Computed values

p(2×2) buckled-dimer model of the bare Si$_{0.5}$Ge$_{0.5}$(100) surface, recoil ejection of Si from the surface, kick 50° from the outward normal at a random open azimuth to the Si atom, which has 3 Si-Ge bonds to the surface and lies 0.88 Å below the highest atom, 1.22 nm² cell at 0 K, one trajectory after a recoil of 7.029 eV by r²SCAN molecular dynamics -> mag. moment on the Si (atomic spheres, 12.16 fs) 0.00 μB, mag. moment on the Si (atomic spheres, 22.95 fs) 0.10 μB, mag. moment on the Si (atomic spheres, 34.53 fs) 0.12 μB, mag. moment on the Si (atomic spheres, 47.98 fs) 0.26 μB, mag. moment on the Si (atomic spheres, 64.67 fs) 0.47 μB, mag. moment on the Si (atomic spheres, 87.41 fs) 0.53 μB